Simulation summary

gas-phase dissociative electron attachment e⁻ + SnMe2(OH) → SnMe(OH) + CH3⁻ / ωB97M-V//ωB97X-D3(BJ) (remark: not checked against measurements) / thermochemical reaction threshold ΔE(0 K): 1.21 eV
CoAl(110) slab with one P atom substituted at the Al site 2.1 Å below its Al/Co-terminated surface / r²SCAN+rVV10 on rescaled rev-vdW-DF2 geometries (remark: the same calculation in rev-vdW-DF2 missed its lab check on pure metals; the slab may have a lower magnetic state) / ΔE for host + PH3(g) → host with P in place of one Al + 3/2 H2(g) + Al(s): -0.09 eV / energy of the impurity at this site relative to the same kind of site 4.1 Å deep (negative means more stable here): -0.62 eV
amorphous 10:1:1 indium-gallium-zinc oxide, In atom (with a share of the trapped electrons; neighbours O at 2.07, 2.16, 2.25 and 2.55 Å; nearest metal Ga at 2.57 Å; 5.26 Å from the defect) at interstitial H (charge -1; as a hydroxyl; nearest metals In at 2.6 Å, Ga at 2.7 Å, In at 2.7 Å, In at 3.1 Å and Zn at 3.2 Å) / HSE06 ΔSCF on r²SCAN geometries (remark: not checked against measurements; a learned potential made the glass; metals trap two of the electrons, and in HSE06 such forms are almost never as stable as charge +1; includes a lasting rearrangement of the glass; without the cell's charged background, about 0.2 eV higher per unit of positive charge) / indium 3d core-level binding energy minus its mean value in the film without defects: -0.23 eV
amorphous InGaZnO4 with 6.9 OH per nm², surface Ga atom (bonded to 4 O, and to O of the adsorbate; 2.4 Å below the adsorbate-free surface's top heavy atom) beside intact adsorbed acetic acid, coverage 0.86 per nm² / HSE06 ΔSCF on r²SCAN+rVV10 geometries (remark: its lab check passed, but had no case like this; one small patch, and a learned potential made the glass; the surface is metastable, as it has a lower form; its calibration, in a metal, may not carry over) / E_B(Ga 2p3/2) (adsorbate-free surface E_vac = 0, calibrated to one experimental line): 1122.49 eV
B solute at the fcc Ir Σ3 (111)[1-10] STGB (coherent twin), interstitial, 3.12 solute atoms per nm² / r2SCAN meta-GGA (remark: the solute's site lies off the boundary plane) / minimum B-Ir internuclear distance: 2.05 angstrom / Bader charge q_B of the B impurity: 0.40 e / dilation normal to the GB plane relative to the clean GB: 0.16 angstrom
m-zirconia, complex formed by Si at the Zr position and the H interstitial, charge +1, atom: Zr with 7 O at 2.03 to 2.52 Å, 3.1 Å from the defect / r²SCAN ΔSCF (remark: such values missed their lab check, which had only other elements) / Zr 3d core-level shift relative to the perfect crystal: 0.56 eV / Zr 3d initial-state CLS vs. defect-free bulk: 0.58 eV / core-hole screening component of the zirconium 3d XPS chemical shift vs. the defect-free crystal: -0.02 eV
monolayer WS2, etch step ClF3(g) → ClF2 (near the surface, with no covalent bond to it) + F (on 1 S), where the ClF2 is held as an anion (ClF3 breaking its Cl-F bond), 1.39 nm² cell / r²SCAN+rVV10 (remark: charges from the smooth valence density) / overall Bader (AIM) charge on the atoms of gas-phase origin at the TS geometry: -0.62 e / net charge of the gas-derived atoms from Bader analysis of the adsorbed product state: -1.44 e
sinoite (disilicon dinitride oxide), Al at the Si position, in its lowest form at each charge / HSE06 hybrid DFT (remark: the supercell may bias an open shell's anisotropy; not checked against measurements) / formation energy relative to the unstrained crystal at -1.5% hydrostatic volume strain, defect charge 0: 82 meV / formation energy relative to the unstrained crystal at +1.5% hydrostatic volume strain, defect charge 0: -91 meV / ΔE_form (-2% biaxial strain, (001) plane, q = 0): 135 meV / ΔE_form (+2% biaxial strain, (001) plane, q = 0): -222 meV / formation energy change ΔE_form of the defect in charge state 0 (uniaxial stress ∥ [100], -1% strain): 42 meV / formation energy change ΔE_form of the defect in charge state 0 (uniaxial stress ∥ [100], +1% strain): -51 meV
intermediate in the gas-phase ligand-exchange reaction HfI4 + AlH(CH3)2 → HfHI3 + Al(CH3)2I, singlet, with both the old and the new bonds / PBE0-D3(BJ)//ωB97X-D3(BJ) (remark: not checked against measurements) / relative enthalpy at 298 K (vs. separated reactants): -105.1 kJ mol⁻¹
Cl-terminated α-cristobalite SiO2(101) (4.9 Cl/nm²), surface Cl atom (bonded to Si; level with the surface's top heavy atom; one of 4 alike) / HSE06 ΔSCF on r²SCAN+rVV10 geometries (remark: its lab check passed, but had no case like this) / chlorine 2p3/2 ionisation energy referred to the vacuum level and calibrated against one measured line: 205.95 eV
gaseous InMe2(SiMe3) / PBE0-D3(BJ) / interatomic distance between the central indium atom and the carbon atom of the ligand: 2.173 angstrom / interatomic distance between the central indium atom and the silicon atom of the ligand: 2.593 angstrom / intrinsic atomic orbital charge on the central In: 0.72 e / net atomic charge of the central indium atom by Bader partitioning: 0.93 e
gaseous SnClBr3, name: tribromochlorotin / binary-encounter-Bethe (BEB) theory on Hartree-Fock orbitals with an ωB97M-V threshold (remark: not checked against measurements) / total electron impact ionisation cross-section at 12 eV: 0.127 Å² / total electron impact ionisation cross-section at 15 eV: 2.51 Å² / total electron impact ionisation cross-section at 20 eV: 7.17 Å² / total electron impact ionisation cross-section at 30 eV: 12.8 Å² / total electron impact ionisation cross-section at 50 eV: 16.8 Å² / total electron impact ionisation cross-section at 70 eV: 17.1 Å²